DFT results

According to r²SCAN+rVV10, the band of the rock of CH3 bonded to Si (the 3rd highest in wavenumber of 3 such; one mode per cell) at the reacting site before the step SiMe3* → SiMe2* + Me* (earlier: SiMe3(NMe2) dissociates at its bond to NMe2) on clean (111) surface of aluminum (A_cell = 1.1 nm²) (remark: such values missed their lab check in r2SCAN+rVV10) has a ν̃_harm of 667 1/cm and an ω_harm (D in place of H) of 501 1/cm.
At the rev-vdW-DF2 level, the band of the Si-O stretch of OH bonded to Si (3 modes per cell) at the reacting site before the step O-H* + SiMe3Cl → O-SiMe3* + HCl on amorphous SiO2 with 4.1 OH per nm² (1.5 nm² cell) (remark: such values missed their lab check in r2SCAN+rVV10; one small patch, and a learned potential made the glass) shows an intensity-weighted band center in the harmonic approximation of 926 1/cm.
At the PBEsol at r²SCAN's lattice level, a nitrogen-site vacancy next to sulfur replacing nitrogen in wurtzite gallium mononitride (charge 0, Cs symmetry, local vibrational mode: the highest of 3, mainly a stretch of Ga-S, in a phonon gap) (remark: its lab check passed, but had no case like this; the structure may be metastable in r2SCAN) shows a ν_harm of 371 1/cm.
At the PBEsol at r²SCAN's lattice level, Hf on Al's site next to interstitial H in theta-Al2O3 in C2/m (charge -1, Cs symmetry, local vibrational mode: the 2nd highest of 3) shows a harmonic wavenumber for a supercell of 100 lattice sites with single-k-point sampling of 1424 1/cm.
At the r²SCAN+rVV10 level, the band of the wag of NH2 bonded to Hf and Si (mixed with the Si-N stretch of NH2 bonded to Hf and Si; the 4th highest in wavenumber of 4 such; one mode per cell) at the reacting site after the step N-H* + HfI4 → N-HfI3* + HI on β-Si3N4(0001) with 6.0 NH2 and 6.0 NH per nm² (1.5 nm² cell) (remark: such values missed their lab check in r2SCAN+rVV10; the product may have lower forms; less sure, as it couples to atoms that were held) shows a ν̃_harm of 786 1/cm.
According to r²SCAN, a hydrogen interstitial defect next to boron replacing indium in cubic indium monophosphide in No. 216 (charge -1, C3v symmetry, local vibrational mode: the highest of 7 found about its light atoms, mainly a stretch of B-H) (remark: the defect has a further local mode, which wasn't calculated) has a ν_harm of 2404 1/cm, a harmonic wavenumber for a supercell of 64 lattice sites with single-k-point sampling of 2402 1/cm, an ω_harm (defect H → D) of 1767 1/cm and a harmonic vibrational frequency with the defect's ¹¹B replaced by ¹⁰B of 2413 1/cm.
At the r²SCAN+rVV10 level, the band of the C-C stretch of CH3 bonded to C (mixed with the antisymmetric deformation of CH3 bonded to C; one mode per cell) at the reacting site after the step Pt(MeCp)Me3 → Pt(MeCp)Me2* + Me* on clean (111) surface of iridium (A_cell = 1.0 nm²) (remark: such values missed their lab check in r2SCAN+rVV10; other bonds also changed, which the equation doesn't show; the product may have lower forms) shows a ν̃_harm of 1471 1/cm and an ω_harm (D in place of H) of 1422 1/cm.
According to PBEsol at r²SCAN's lattice, B on Ga's site next to a vacancy of Ga in zinc-blende GaAs in F-43m (charge -1, Cs symmetry, local vibrational mode: the 2nd highest of 3) has a harmonic wavenumber for a supercell of 64 lattice sites with single-k-point sampling of 487 1/cm.
At the r²SCAN+rVV10 level, the band of the symmetric Hf-Cl stretch of Cl bonded to Hf and Rh (one mode per cell) at the reacting site after the step HfCl4 → HfCl3* + Cl* on clean (111) surface of rhodium (A_cell = 1.0 nm²) (remark: such values missed their lab check in r2SCAN+rVV10; noisy force constants; the product may have lower forms) shows a ν̃_harm of 312 1/cm.
At the r²SCAN+rVV10 level, the band of the O-H stretch of hydrogen-bonded OH bonded to two Hf (the lower in wavenumber of 2 such; one mode per cell) at the reacting site after the step N-H* + HfCl4 → N-HfCl3* + HCl on m-HfO2(001), aminated, with bridging NH2 and bridging OH densities of 3.8 and 3.8 per nm² respectively (A_cell = 1.1 nm²) (remark: such values missed their lab check in r2SCAN+rVV10; the product may have lower forms) shows a ν̃_harm of 2797 1/cm and an ω_harm (D in place of H) of 2043 1/cm.
According to RPBE at r²SCAN's lattice, titanium replacing indium next to nitrogen replacing oxygen in bixbyite indium sesquioxide in No. 206 (charge 0, C1 symmetry, local vibrational mode: the highest of 3, mainly a stretch of Ti-N) (remark: its lab check passed, but had no case like this; the structure may be metastable in r2SCAN) has a ν_harm of 762 1/cm.
At the r²SCAN level, a hydrogen interstitial defect in cubic boron monoarsenide (charge 0, C3v symmetry, local vibrational mode: the 3rd highest of 4, mostly of atoms other than the defect's H, in a phonon gap) (remark: its lab check passed, but had no case like this; less sure, as it changed much with one k-point) shows a ν_harm of 599 1/cm and an ω_harm (defect H → D) of 590 1/cm.
According to RPBE at r²SCAN's lattice, a silicon antisite on the carbon site next to magnesium replacing silicon in 4H-carborundum in No. 186 (4H polytype, charge +4, Cs symmetry, local vibrational mode: the highest of 2 found about its light atoms, mostly of atoms other than the defect's Si, in a phonon gap) (remark: its lab check passed, but had no case like this; further local modes may be missing) has a ν_harm of 649 1/cm.
According to GGA-PBEsol, the band of the rock of CH3 bonded to two Zn (the higher in wavenumber of 2 such; one mode per cell) at the reacting site after the step AlMe2* → AlMe* + Me* (earlier: AlMe3 monomer dissociates at its bond to Me) on adsorbate-free amorphous InGaZnO4 (A_cell = 1.2 nm²) (remark: such values missed their lab check in r2SCAN+rVV10; one small patch, and a learned potential made the glass; the product may have lower forms) has a ν̃_harm of 670 1/cm.
According to r²SCAN, a hydrogen interstitial defect next to strontium replacing lanthanum in rhombohedral perovskite lanthanum aluminum oxide (charge 0, C1 symmetry, local vibrational mode: the 3rd highest of 3, a bend or wag of H across its bond to O) has a ν_harm of 1045 1/cm.
According to GGA-PBEsol, the band of the antisymmetric deformation of CH3 bonded to C (one mode per cell) at the reacting site before the step Et* → CH2=CH2* + H* (earlier: Et is adsorbed alone) on bare Mo(110) (1.1 nm² cell) (remark: such values missed their lab check in r2SCAN+rVV10) has a ν̃_harm of 1254 1/cm.